{"formula": "ordered BeSe0.5Te0.5", "sg": "I-42d", "case": "(100) biaxial strain, ε = +2.25%", "xc": "OFR2", "strain energy per atom [meV per atom]": 7.014, "mean in-plane normal stress in the tension-positive convention [GPa]": 2.501}
{"formula": "ordered Zr0.5Ti0.5O2", "sg": "C2", "case": "(001) biaxial strain, ε = +3%", "xc": "rigid-ion Morse (force field)", "remark": "doubtful", "strain energy per atom [meV per atom]": 27.50, "mean in-plane normal stress in the tension-positive convention [GPa]": 10.95}
{"formula": "hexagonal boron nitride", "case": "+1.5% shear, axes [11-20] and [1-100]", "xc": "r2SCAN+rVV10", "strain energy per atom [meV per atom]": 2.251, "shear stress τ [GPa]": 5.444}
{"formula": "Cs2MgH4", "sg": "I4/mmm", "case": "under uniaxial strain of -1.6% in the [100] direction", "xc": "DFT-PBEsol", "strain energy per atom [meV per atom]": 0.540, "σ (uniaxial, tension positive) [GPa]": -0.584}
{"formula": "Cd3Zn2Se2Te3", "sg": "R3m", "case": "(0001) biaxial strain, ε = -0.75%", "xc": "DFT-PBEsol", "strain energy per atom [meV per atom]": 0.910, "mean in-plane normal stress in the tension-positive convention [GPa]": -0.671}
{"formula": "ordered Si0.5Ge0.5Cl2", "sg": "Pmn21", "case": "(100) biaxial strain, ε = +2%", "xc": "r2SCAN+D3(BJ)", "strain energy per atom [meV per atom]": 1.103, "mean in-plane normal stress in the tension-positive convention [GPa]": 0.290}
{"formula": "anatase TiO2", "sg": "I41/amd", "case": "+1.6% biaxial strain in the (001) plane, other dimensions held", "xc": "DFT (LDA)", "strain energy per atom [meV per atom]": 9.366, "mean in-plane normal stress in the tension-positive convention [GPa]": 8.150}
{"formula": "KInCl3", "sg": "R3", "case": "+0.5% biaxial strain in the (0001) plane", "xc": "PET-OMAD-S (machine-learned potential)", "strain energy per atom [meV per atom]": 0.118, "mean in-plane normal stress in the tension-positive convention [GPa]": 0.135}
{"formula": "ZnInAsSe", "sg": "R3m", "case": "(0001) biaxial strain, ε = +0.5%", "xc": "DFT-r2SCAN", "strain energy per atom [meV per atom]": 0.419, "mean in-plane normal stress in the tension-positive convention [GPa]": 0.579}
{"formula": "ordered Mg0.8Zn0.2O", "sg": "Immm", "case": "-3% (010) biaxial strain, out-of-plane dimension fixed", "xc": "rigid-ion Morse (force field)", "strain energy per atom [meV per atom]": 24.78, "mean in-plane normal stress in the tension-positive convention [GPa]": -15.45}
{"formula": "wurtzite aluminum nitride", "sg": "P63mc", "case": "+2.25% shear, axes [0001] and [11-20]", "xc": "r2SCAN+D3(BJ)", "strain energy per atom [meV per atom]": 2.018, "shear stress τ [GPa]": 2.788}
{"formula": "CsSiS3", "sg": "P-1", "case": "+0.75% uniaxial strain along [100]", "xc": "optB88-vdW", "strain energy per atom [meV per atom]": 0.346, "σ (uniaxial, tension positive) [GPa]": 0.539}
{"formula": "rutile tin dioxide", "sg": "P42/mnm", "case": "(100) biaxial strain, ε = -1.2%", "xc": "PET-OMat-S+D3(BJ) (machine-learned potential)", "strain energy per atom [meV per atom]": 2.606, "mean in-plane normal stress in the tension-positive convention [GPa]": -3.072}
{"formula": "Cu2HgSiSTe2Se", "sg": "Cm", "case": "+2.4% shear strain between [001] and [010]", "xc": "WC", "strain energy per atom [meV per atom]": 1.024, "shear stress τ [GPa]": 0.550}
{"formula": "Al", "sg": "Fm-3m", "case": "-3.6% uniaxial strain along [111]", "xc": "LAK", "remark": "doubtful: the k-mesh, or the interpolation on it, may be too coarse", "strain energy per atom [meV per atom]": 11.03, "σ (uniaxial, tension positive) [GPa]": -6.544}
{"formula": "ordered Cd0.6Hg0.4S", "sg": "R3m", "case": "under uniaxial strain of -2% in the [0001] direction", "xc": "SevenNet-l3i5+D3(BJ) (machine-learned potential)", "strain energy per atom [meV per atom]": 1.597, "σ (uniaxial, tension positive) [GPa]": -0.963}